DFT results

formula & system & method & remark & ground-state intrinsic atomic orbital (IAO) charge on the zirconium atom [e] \\
\hline
a-Hf0.5Zr0.5O2/a-SiO2 stack & Zr atom (bonded to 6 O at 2.03 to 2.49 Å; 3.9 Å from the defect's centre; 6.0 Å into the amorphous Hf0.5Zr0.5O2 from the interface) at interstitial H (charge +2; spin moment 1 μB; 5.0 Å into the amorphous Hf0.5Zr0.5O2 from the interface) in a stack & HSE06 & one small model of the interface & 1.64 \\